Computed values

Q: What does HSE give for Lu5N3O3 [Pmm2, No. 25]?
A: The calculated Eg^dir is 3.607 eV.

Q: What does GGA-PBEsol give for FeCo2B [Pnma] (-0.5% biaxial strain in the (100) plane)?
A: The d_max from Co to its first coordination shell is 2.033 Å and the out-of-plane strain ε⊥ for the (100) orientation is 0.728 %.